First-principles data

compound	symmetry	case	method	remark	result
AgPN2	I-42d	at 12 GPa	PBEsol	-	frequency of the lowest Γ-point optical mode (negative values denote imaginary frequencies) 100.5 cm⁻¹; average ε_∞ 6.176; isotropically averaged refractive index n(λ → ∞) 2.485; signed birefringence (n_ε − n_ω) -0.078
Li2Zn3	P-3m1	-	PET-MAD-S 1.6 (machine-learned potential)	-	frequency of the lowest Γ-point optical mode (negative values denote imaginary frequencies) 22.40 cm⁻¹
ordered CdS0.2Se0.6Te0.2	R3m	-	PET-MAD-S 1.6 (machine-learned potential)	-	frequency of the lowest Γ-point optical mode (negative values denote imaginary frequencies) 23.76 cm⁻¹; κ_l,avg (300 K) 4.454 W/m·K; lattice thermal conductivity κ_⊥ (normal to c) at room temperature 4.472 W/m·K; lattice thermal conductivity in the c direction at room temperature 4.419 W/m·K; κ_l,avg (300 K, no isotope scattering) 4.524 W/m·K
CsIrSe2	P-3m1	-	HSE06	-	frequency of the lowest Γ-point optical mode (negative values denote imaginary frequencies) 53.04 cm⁻¹
ScPt2Sn	P4/mmm	-	PET-OMat-S (machine-learned potential)	-	frequency of the lowest Γ-point optical mode (negative values denote imaginary frequencies) -38.59 cm⁻¹
Sn3Pb3S2Se4	C2	+1% biaxial strain in the (010) plane, other dimensions held	r2SCAN	-	frequency of the lowest Γ-point optical mode (negative values denote imaginary frequencies) -51.99 cm⁻¹
Au6LiAg	Cmmm	+1.5% uniaxial strain along [010]	MACE-MPA-0 (machine-learned potential)	-	frequency of the lowest Γ-point optical mode (negative values denote imaginary frequencies) 45.45 cm⁻¹
AgTl4AlSe8	P-42m	on the lattice of AgIn4AlSe8	SevenNet-l3i5 (machine-learned potential)	-	frequency of the lowest Γ-point optical mode (negative values denote imaginary frequencies) 21.27 cm⁻¹
Li4Sr3SnSiN6	Cm	-	MACE-MPA-0 (machine-learned potential)	-	frequency of the lowest Γ-point optical mode (negative values denote imaginary frequencies) 61.08 cm⁻¹
Y3PtZn2	P4/mmm	-	BEEF-vdW	-	frequency of the lowest Γ-point optical mode (negative values denote imaginary frequencies) 64.29 cm⁻¹
ordered MnIn0.5Al0.5	P4/mmm	-	r2SCAN	doubtful	frequency of the lowest Γ-point optical mode (negative values denote imaginary frequencies) 105.7 cm⁻¹
Cd2ZnTe3	P3m1	-	PBEsol	-	frequency of the lowest Γ-point optical mode (negative values denote imaginary frequencies) 26.85 cm⁻¹; κ_l,avg (300 K) 4.604 W/m·K; lattice thermal conductivity κ_⊥ (normal to c) at room temperature 4.571 W/m·K; lattice thermal conductivity in the c direction at room temperature 4.669 W/m·K; κ_l,avg (300 K, no isotope scattering) 4.697 W/m·K